DFT results

Crystal & Symmetry & Case & Functional & Band gap in PBEsol [eV] \\
\hline
CuAsTe & Pnma & compare: mixture & PBEsol & 0.00 \\
Ba$_{2}$La$_{2}$Cu$_{5}$Au & P-3m1, no. 164 & compare: mixture & PBEsol & 0.00 \\
Pb$_{2}$MnO$_{4}$ & P4$_{2}$/mbc, no. 135 & compare: mixture & PBEsol & 0.34 \\
CsBa11Th4Au24Zn8 & P6/mmm & compare: mixture & PBEsol & 0.00 \\